Calculated properties

With DFT (r2SCAN), we obtain for Sc8RhAu2 [C2/m] a number of electrons in occupied 3d states per Sc atom of 1.9, a barycentre of the filled part of the Sc 3d band referenced to the Fermi energy of -1.49 eV, a number of electrons in occupied 4d states per Rh atom of 8.4, a barycentre of the filled part of the Rh 4d band referenced to the Fermi energy of -3.08 eV, a number of electrons in occupied 5d states per Au atom of 9.5 and a barycentre of the filled part of the Au 5d band referenced to the Fermi energy of -5.38 eV. Calculations on CsVO(PO4) [P212121] with r2SCAN+U yield a number of electrons in occupied 2p states per O atom of 4.9 and a centroid of the occupied O 2p PDOS (E_VBM = 0) of -3.96 eV. With DFT (r2SCAN), we obtain for ordered SrAu2Sn0.5Ge1.5 [P-4m2] a number of electrons in occupied 5d states per Au atom of 9.6, a barycentre of the filled part of the Au 5d band referenced to the Fermi energy of -5.04 eV, a number of electrons in occupied 5s states per Sn atom of 1.6, a barycentre of the filled part of the Sn 5s band referenced to the Fermi energy of -7.34 eV, a number of electrons in occupied 5p states per Sn atom of 2.9 and a barycentre of the filled part of the Sn 5p band referenced to the Fermi energy of -3.28 eV. Calculations on K2Mg2SbAs [P4mm] with r2SCAN+rVV10 yield a number of electrons in occupied 3p states per K atom of 6.0, a centroid of the occupied K 3p PDOS (E_VBM = 0) of -14.53 eV, a number of electrons in occupied 5s states per Sb atom of 1.8, a centroid of the occupied Sb 5s PDOS (E_VBM = 0) of -8.43 eV, a number of electrons in occupied 5p states per Sb atom of 4.9 and a centroid of the occupied Sb 5p PDOS (E_VBM = 0) of -1.41 eV. Calculations on Na3Ca3ReO8 [R-3m] with DFT (r2SCAN) yield a number of electrons in occupied 5d states per Re atom of 3.8, a centroid of the occupied Re 5d PDOS (E_VBM = 0) of -5.65 eV, a number of electrons in occupied 2p states per O atom of 5.1 and a centroid of the occupied O 2p PDOS (E_VBM = 0) of -2.27 eV. Calculations on TiSn2 [Fddd] with DFT (r2SCAN) yield a number of electrons in occupied 3d states per Ti atom of 3.0, a barycentre of the filled part of the Ti 3d band referenced to the Fermi energy of -1.31 eV, a number of electrons in occupied 5s states per Sn atom of 1.5, a barycentre of the filled part of the Sn 5s band referenced to the Fermi energy of -7.07 eV, a number of electrons in occupied 5p states per Sn atom of 2.6 and a barycentre of the filled part of the Sn 5p band referenced to the Fermi energy of -2.82 eV. Calculations on Cs3Y3USe8 [R-3m] with r2SCAN+rVV10 yield a number of electrons in occupied 5p states per Cs atom of 6.0, a centroid of the occupied Cs 5p PDOS (E_VBM = 0) of -9.09 eV, a number of electrons in occupied 4d states per Y atom of 1.7, a number of electrons in occupied 6d states per U atom of 2.3, a number of electrons in occupied 5f states per U atom of 2.8 and a centroid of the occupied U 5f PDOS (E_VBM = 0) of -0.84 eV. With DFT (r2SCAN), we obtain for Sr3PtGe3 [C2/m] a number of electrons in occupied 5d states per Pt atom of 9.1, a barycentre of the filled part of the Pt 5d band referenced to the Fermi energy of -3.34 eV, a number of electrons in occupied 4s states per Ge atom of 1.6, a barycentre of the filled part of the Ge 4s band referenced to the Fermi energy of -8.28 eV, a number of electrons in occupied 4p states per Ge atom of 3.4 and a barycentre of the filled part of the Ge 4p band referenced to the Fermi energy of -2.17 eV. Calculations on CsK3Ag2Sb2 [Pm] with r2SCAN+rVV10 yield a number of electrons in occupied 5s states per Sb atom of 1.7, a centroid of the occupied Sb 5s PDOS (E_VBM = 0) of -8.02 eV, a number of electrons in occupied 5p states per Sb atom of 4.5 and a centroid of the occupied Sb 5p PDOS (E_VBM = 0) of -0.81 eV. With DFT (r2SCAN), we obtain for B19 VPt [Pmma] a number of electrons in occupied 3d states per V atom of 3.9, a barycentre of the filled part of the V 3d band referenced to the Fermi energy of -1.94 eV, a number of electrons in occupied 5d states per Pt atom of 8.9 and a barycentre of the filled part of the Pt 5d band referenced to the Fermi energy of -4.17 eV. With DFT (r2SCAN), we obtain for VNi4Ga [C2/m] a number of electrons in occupied 4p states per Ga atom of 2.7 and a barycentre of the filled part of the Ga 4p band referenced to the Fermi energy of -4.12 eV. Calculations on YGe2NbO8 [I-4m2] with DFT (r2SCAN) yield a number of electrons in occupied 4d states per Y atom of 1.1, a centroid of the occupied Y 4d PDOS (E_VBM = 0) of -2.59 eV, a number of electrons in occupied 4s states per Ge atom of 0.5, a centroid of the occupied Ge 4s PDOS (E_VBM = 0) of -6.74 eV, a number of electrons in occupied 4p states per Ge atom of 0.9 and a centroid of the occupied Ge 4p PDOS (E_VBM = 0) of -3.78 eV. With DFT (r2SCAN), we obtain for Ti5SiSb3 [P63/mcm] a number of electrons in occupied 5p states per Sb atom of 3.6 and a barycentre of the filled part of the Sb 5p band referenced to the Fermi energy of -4.20 eV. Calculations on Rb3Sr2PaO6 [C2/m] with DFT (r2SCAN) yield a number of electrons in occupied 2p states per O atom of 5.1 and a centroid of the occupied O 2p PDOS (E_VBM = 0) of -1.12 eV. Calculations on LaAgAs [P63/mmc] with DFT (r2SCAN) yield a number of electrons in occupied 5d states per La atom of 2.2, a barycentre of the filled part of the La 5d band referenced to the Fermi energy of -2.43 eV, a number of electrons in occupied 4f states per La atom of 0.2, a barycentre of the filled part of the La 4f band referenced to the Fermi energy of -2.39 eV, a number of electrons in occupied 4d states per Ag atom of 9.7 and a barycentre of the filled part of the Ag 4d band referenced to the Fermi energy of -5.87 eV. Calculations on Rb2KVCl6 [C2/m] with r2SCAN+U+rVV10 yield a number of electrons in occupied 4p states per Rb atom of 6.0, a centroid of the occupied Rb 4p PDOS (E_VBM = 0) of -9.46 eV, a number of electrons in occupied 3p states per K atom of 6.0, a centroid of the occupied K 3p PDOS (E_VBM = 0) of -12.05 eV, a number of electrons in occupied 3d states per V atom of 3.4 and a centroid of the occupied V 3d PDOS (E_VBM = 0) of -1.83 eV. With r2SCAN+rVV10, we obtain for Rb6AuH2Cl3 [C2/m] a number of electrons in occupied 3p states per Cl atom of 5.8 and a centroid of the occupied Cl 3p PDOS (E_VBM = 0) of -2.42 eV. Calculations on Y2Pt4AlSi3 [P-4m2] with DFT (r2SCAN) yield a number of electrons in occupied 4d states per Y atom of 2.1, a barycentre of the filled part of the Y 4d band referenced to the Fermi energy of -2.87 eV, a number of electrons in occupied 5d states per Pt atom of 9.0, a barycentre of the filled part of the Pt 5d band referenced to the Fermi energy of -4.44 eV, a number of electrons in occupied 3p states per Al atom of 2.2 and a barycentre of the filled part of the Al 3p band referenced to the Fermi energy of -3.99 eV. Calculations on PtZnSi [Pnma] with DFT (r2SCAN) yield a number of electrons in occupied 5d states per Pt atom of 9.0, a barycentre of the filled part of the Pt 5d band referenced to the Fermi energy of -4.79 eV, a number of electrons in occupied 3d states per Zn atom of 10, a barycentre of the filled part of the Zn 3d band referenced to the Fermi energy of -7.87 eV, a number of electrons in occupied 3p states per Si atom of 3.0 and a barycentre of the filled part of the Si 3p band referenced to the Fermi energy of -4.55 eV. With DFT (r2SCAN), we obtain for RhP3O9 [P-1] a number of electrons in occupied 4d states per Rh atom of 7.2, a centroid of the occupied Rh 4d PDOS (E_VBM = 0) of -1.97 eV, a number of electrons in occupied 3p states per P atom of 1.0, a centroid of the occupied P 3p PDOS (E_VBM = 0) of -7.07 eV, a number of electrons in occupied 2p states per O atom of 4.8 and a centroid of the occupied O 2p PDOS (E_VBM = 0) of -4.63 eV. Calculations on RbNa2AsO4 [I-42m] with DFT (r2SCAN) yield a number of electrons in occupied 4p states per Rb atom of 6.0, a centroid of the occupied Rb 4p PDOS (E_VBM = 0) of -8.63 eV, a number of electrons in occupied 4s states per As atom of 0.5, a centroid of the occupied As 4s PDOS (E_VBM = 0) of -7.08 eV, a number of electrons in occupied 4p states per As atom of 1.2 and a centroid of the occupied As 4p PDOS (E_VBM = 0) of -3.64 eV. With DFT (r2SCAN), we obtain for Rb2AgGaF6 [Fm-3m] a number of electrons in occupied 4p states per Ga atom of 0.6, a centroid of the occupied Ga 4p PDOS (E_VBM = 0) of -5.17 eV, a number of electrons in occupied 2p states per F atom of 5.7 and a centroid of the occupied F 2p PDOS (E_VBM = 0) of -3.65 eV. Calculations on YMn3(BO3)4 [R3] with r2SCAN+U yield a number of electrons in occupied 4d states per Y atom of 1.1, a centroid of the occupied Y 4d PDOS (E_VBM = 0) of -3.98 eV, a number of electrons in occupied 3d states per Mn atom of 4.9, a centroid of the occupied Mn 3d PDOS (E_VBM = 0) of -3.76 eV, a number of electrons in occupied 2p states per B atom of 1.0 and a centroid of the occupied B 2p PDOS (E_VBM = 0) of -5.51 eV. Calculations on TlRuBrCl6 [P1] with r2SCAN+rVV10 yield a number of electrons in occupied 6s states per Tl atom of 2.0, a centroid of the occupied Tl 6s PDOS (E_VBM = 0) of -3.64 eV, a number of electrons in occupied 6p states per Tl atom of 0.7, a number of electrons in occupied 4d states per Ru atom of 6.3, a centroid of the occupied Ru 4d PDOS (E_VBM = 0) of -3.40 eV and a number of electrons in occupied 4p states per Br atom of 4.8. Calculations on Zr3Zn4In2 [C2/m] with DFT (r2SCAN) yield a number of electrons in occupied 5p states per In atom of 3.0 and a barycentre of the filled part of the In 5p band referenced to the Fermi energy of -2.70 eV. Calculations on Pd8GaAl2 [Immm] with DFT (r2SCAN) yield a number of electrons in occupied 3p states per Al atom of 2.0 and a barycentre of the filled part of the Al 3p band referenced to the Fermi energy of -3.66 eV. Calculations on La7CoCl12 [R-3] with r2SCAN+rVV10 yield a number of electrons in occupied 3p states per Cl atom of 5.4 and a centroid of the occupied Cl 3p PDOS (E_VBM = 0) of -5.93 eV. With DFT (r2SCAN), we obtain for Zr3OsCu [Cmcm] a number of electrons in occupied 4d states per Zr atom of 3.1, a barycentre of the filled part of the Zr 4d band referenced to the Fermi energy of -2.08 eV, a number of electrons in occupied 5d states per Os atom of 7.1, a barycentre of the filled part of the Os 5d band referenced to the Fermi energy of -2.75 eV, a number of electrons in occupied 3d states per Cu atom of 9.7 and a barycentre of the filled part of the Cu 3d band referenced to the Fermi energy of -3.41 eV. Calculations on Cs2N2Br [C2/m] with r2SCAN+rVV10 yield a number of electrons in occupied 5p states per Cs atom of 6.0, a centroid of the occupied Cs 5p PDOS (E_VBM = 0) of -10.17 eV, a number of electrons in occupied 2p states per N atom of 3.4, a centroid of the occupied N 2p PDOS (E_VBM = 0) of -7.41 eV, a number of electrons in occupied 4p states per Br atom of 5.8 and a centroid of the occupied Br 4p PDOS (E_VBM = 0) of -4.16 eV. With DFT (r2SCAN), we obtain for CaTaVIr2 [I-4m2] a number of electrons in occupied 5d states per Ta atom of 4.1, a barycentre of the filled part of the Ta 5d band referenced to the Fermi energy of -3.13 eV, a number of electrons in occupied 3d states per V atom of 3.9, a barycentre of the filled part of the V 3d band referenced to the Fermi energy of -2.25 eV, a number of electrons in occupied 5d states per Ir atom of 8.0 and a barycentre of the filled part of the Ir 5d band referenced to the Fermi energy of -3.75 eV. With r2SCAN+rVV10, we obtain for BaYNiTe3 [C2/m] a number of electrons in occupied 5p states per Ba atom of 6.0, a barycentre of the filled part of the Ba 5p band referenced to the Fermi energy of -13.96 eV, a number of electrons in occupied 4d states per Y atom of 2.0, a number of electrons in occupied 3d states per Ni atom of 8.9, a barycentre of the filled part of the Ni 3d band referenced to the Fermi energy of -1.76 eV and a number of electrons in occupied 5s states per Te atom of 1.8. With DFT (r2SCAN), we obtain for CaMg5S6 [C2/m] a number of electrons in occupied 3p states per S atom of 5.5 and a centroid of the occupied S 3p PDOS (E_VBM = 0) of -1.93 eV.